1. Au3Cu3Sn2 [Amm2], uniaxially strained by -4.5% along [010]: DFT-PBEsol atomic volume 16 A^3/atom
2. AlB3N4 [C2/m], at 4 GPa: GFN1-xTB (tight binding) atomic volume 9 A^3/atom
3. HfTi7Si8 [Cm], -2.4% uniaxial strain along [010]: DFT (r2SCAN) atomic volume 15 A^3/atom
4. GaSb [I-4m2]: DFT-PBE atomic volume 24 A^3/atom